We ran r2SCAN+rVV10 on a free-standing rutile (P42/mnm) TiO2(110) slab with 4 cation layers ((2×1) surface cell of 38 Å², 5 H2O adsorbed per side) (remark: not checked against measurements; some molecules are loosely bound and turn easily; sensitive to the arrangement of H; the k-mesh can miss a band edge) and found that its EA (bulk band edge, mean of both faces) is 4.44 eV.
We ran one-shot HSE06 on r2SCAN+rVV10 orbitals and geometries on a free-standing (010) film of 6 cation layers cut from monoclinic (P21/c) Hf0.5Zr0.5O2 (Hf and Zr in alternate planes, with 1 NH3 taken up on each face per 27 Å² cell) (remark: not checked against measurements; sensitive to the arrangement of H; the k-mesh can miss a band edge) and found that its electron affinity (E_vac − bulk EC), higher-E_vac face is 1.96 eV and its bulk-based EA of the surface with the lower E_vac is 1.92 eV.
When a free-standing (001) film of 6 cation layers cut from monoclinic (P21/c) ZrO2 (with 1 × (O replaced by 2 Cl) on each face per 27 Å² cell) is calculated with one-shot HSE06 on r2SCAN+rVV10 orbitals and geometries (remark: not checked against measurements; the k-mesh can miss a band edge), the EA (bulk band edge, mean of both faces) is 3.82 eV.
When a free-standing (111) film of 5 cation layers cut from polar orthorhombic (Pca21) HfO2 (polar axis c, with 4 H2O taken up on each face per 45 Å² cell) is calculated with one-shot HSE06 on r2SCAN+rVV10 orbitals and geometries (remark: not checked against measurements; some molecules are loosely bound and turn easily; sensitive to the arrangement of H; the k-mesh can miss a band edge), the electron affinity of the P+ face measured from the bulk EC is -0.49 eV and the χ (bulk CBM, P⁻ surface) is 1.27 eV.